First-principles data

When substitutional H on the O site (H_{O}) (site 1 of 4) in TaVO5 in Pnma, #62 (sublattice concentration 1/20) is calculated with LDA+U, the computed maximum gap around the Fermi energy is 2.086 eV and the computed E_LUMO − E_HOMO is 0.000 eV.
We ran DFT-HSE06 on Cu10In5B5Se18Br2 in P1, #1 (two dopants in close proximity) and found that its computed maximum gap around the Fermi energy is 1.054 eV and its computed E_LUMO − E_HOMO is 1.054 eV.
When the neutral H interstitial (H_{i}) in Fr2ZnTe2 in C2/c, #15 (supercell size: 30 atoms) is calculated with DFT (LDA) (remark: doubtful), the computed maximum gap around the Fermi energy is 0.940 eV.
We ran DD-RSH-CAM on substitutional Pt on the Sn site (Pt_{Sn}) in rutile SnO2 in P4_2/mnm, #136 (sublattice concentration 1/8) and found that its computed maximum gap around the Fermi energy is 4.029 eV and its computed E_LUMO − E_HOMO is 4.029 eV. As measured, undoped SnO2 (tetragonal, P42/mnm) has a band gap of 3.6 eV.
When substitutional Sb on the vanadium site (Sb_{V}) in HfV2O6 in C2/m, #12 (sublattice concentration 1/6) is calculated with TPSSh (remark: doubtful), the computed maximum gap around the Fermi energy is 1.380 eV.
We ran SCAN+rVV10 on substitutional Ga on the Si site (Ga_{Si}) (site 5 of 5) in triclinic CaSi2O5 (sublattice concentration 1/8) and found that its computed maximum gap around the Fermi energy is 4.155 eV and its computed E_LUMO − E_HOMO is 0.712 eV.
We ran DFT-r2SCAN on a neutral Mn vacancy (V_{Mn}) (site 2 of 2) in K2Mn3S4 in P2/c, #13 (supercell size: 36 atoms) (remark: not the ground state) and found that its computed maximum gap around the Fermi energy is 1.155 eV and its computed E_LUMO − E_HOMO is 0.000 eV.
When Mg2OS in Pmmn, #59 is calculated with OFR2, the computed maximum gap around the Fermi energy is 3.514 eV and the computed E_LUMO − E_HOMO is 3.514 eV.